Simulation summary

When the point defect Si(Sb) (site 4 of 6) in Al₃GaIn₂Sb₆ in Pm (1 in 24) is calculated with PBEsol (remark: doubtful), the substitutional energy is 0.85 eV.
We ran r2SCAN+rVV10 on Bi substituting for Sb in In2Al2As3Sb in P3m1 (1 in 4) and found that its substitutional energy is 0.60 eV.